Neutral Al on the Zr site (Al_Zr) in rhombohedral Zr2VAl3 (R-3m) (24-atom cell, μi = μi(pure element)) was studied in r²SCAN, where its defect formation enthalpy ΔHf equals 0.83 eV.
Within GGA-PBEsol, a neutral O monovacancy (V_O) (3-fold site) in hexagonal SiBi3O7 (P6_3) (44-atom cell, μi = μi(pure element)) is found to have a defect formation enthalpy ΔHf of -0.12 eV.
Within rVV10, a substitutional Bi impurity at the Se site (Bi_Se) (site 3 of 4) in monoclinic Ta3RuSe8 (Cm) (site fraction 1/16) (remark: doubtful: it relaxed to a cell whose proportions differ from the given one's by over 8%) is found to have an electronic density of states near the Fermi level (within about 0.4 eV) of 0.457 states/eV per atom.
A substitutional Mo impurity at the Ti site (Mo_Ti) (5-fold site) in orthorhombic Ti4N3 (Cmmm) (site fraction 1/16) was studied in PET-OMAD-S (machine-learned potential), where its substitution energy equals 2.58 eV.